Calculations on tetragonal PdPt<sub>4</sub>Ag<sub>4</sub> [I4/mmm, #139] with r²SCAN yield a heat of formation of 0.00 eV atom⁻¹. Calculations on monoclinic B<sub>2</sub>AlInPAs<sub>3</sub> [Cm, #8] with r²SCAN yield a heat of formation of -0.02 eV atom⁻¹. With PET-OMat-S (machine-learned potential), we obtain for monoclinic CoIr<sub>3</sub>Ni [Cm, #8] a heat of formation of 0.00 eV atom⁻¹. Calculations on LaYSn2 [P4/mmm] with rMS-RPBEl yield a heat of formation of -0.74 eV atom⁻¹. Calculations on TlCdBiCl6 [P312] with PBEsol yield a heat of formation of -1.08 eV atom⁻¹. Calculations on orthorhombic PdSnIn<sub>2</sub> [Cmmm, #65] with r2SCAN+SOC yield a heat of formation of -0.12 eV atom⁻¹. With r2SCAN+rVV10, we obtain for trigonal Ti<sub>3</sub>PtSe<sub>8</sub> [P-3m1, #164] (remark: doubtful: it includes the strain energy of another functional's geometry) a heat of formation of -1.09 eV atom⁻¹. With r²SCAN, we obtain for cubic YSn<sub>3</sub>As<sub>4</sub> [Pm-3m, #221] a heat of formation of -0.44 eV atom⁻¹. Calculations on TiV2Rh9 [P-3m1] with r2SCAN+SOC yield a heat of formation of -0.51 eV atom⁻¹. With optB88-vdW, we obtain for monoclinic Rb<sub>2</sub>NaRhI<sub>4</sub>Br<sub>2</sub> [C2/m, #12] a heat of formation of -1.37 eV atom⁻¹. Calculations on orthorhombic CaIr<sub>2</sub>C<sub>2</sub> [Fddd, #70] with r2SCAN+SOC yield a heat of formation of 0.06 eV atom⁻¹. With rVV10, we obtain for monoclinic W<sub>3</sub>MoSO<sub>7</sub> [Pm, #6] a heat of formation of -1.85 eV atom⁻¹.